Calculated properties

When Au substituting for Cu (Au(Cu)) (site 3 of 4) in Cu8GaAl2 (P-1, No. 2) (1-in-24 replacement) is calculated with DFT-HSE06, the density of states within about 0.4 eV of the Fermi level is 0.211 states/eV per atom.
We ran DFT-r2SCAN on Ta substituting for Zr (Ta(Zr)) (14-fold site) in Zr5Ga4 (P63/mcm, No. 193) (1-in-20 replacement) and found that its density of states within about 0.4 eV of the Fermi level is 0.824 states/eV per atom.
We ran DFT-HSE06 on La3Ag2NiGa2Sn (Amm2) and found that its density of states within about 0.4 eV of the Fermi level is 0.512 states/eV per atom.
When a neutral H interstitial defect (H(i)) in Y3PtAu2In3 (P31m, No. 157) (calculated in a cell of 27 atoms) is calculated with HISS, the density of states within about 0.4 eV of the Fermi level is 0.340 states/eV per atom.